At the HSE06 level, a sheet of AlPN2 (-0.8% biaxial strain in its plane) shows a calculated E_g^dir of 3.469 eV. According to PBEsol, GeSi2O6 (space group C222) has a cell length a of 5.132 Å, a b of 9.031 Å, a lattice constant c of 5.657 Å, a ρ of 2.847 g cm⁻³ and a mean distance to the closest neighbouring atom of 1.627 Å. According to PBE, MoZr2N3 (space group P-3m1) has a density of states within about 0.2 eV of the Fermi energy of 0.524 states/eV per atom. At the r2SCAN level, ScNbFe4 (space group P-6m2) (external pressure of 7.5 GPa) shows a calculated energy gap of 0.00 eV. At the PBEsol level, rhombohedral Bi (remark: doubtful: the k-mesh, or the interpolation on it, may be too coarse) shows a density of states within about 0.2 eV of the Fermi energy of 0.060 states/eV per atom. According to r2SCAN, Cr2S3O10 (space group P21/m) has a magnetic moment of 0.00 μB per atom. According to PBEsol, layered LiCoO2 (space group R-3m) (ε = +4.5% along [0001], all other strain components zero) has a mean distance to the closest neighbouring atom of 1.972 Å, a shortest O–neighbor distance in the first coordination shell of 1.917 Å and a distance from oxygen to the furthest atom in its first coordination sphere of 2.136 Å. According to MACE-MPA-0 (machine-learned potential), KPtS6I (space group P312) (remark: without LO-TO splitting) has a highest phonon wavenumber at q = 0 (without LO–TO splitting) of 326 cm^-1.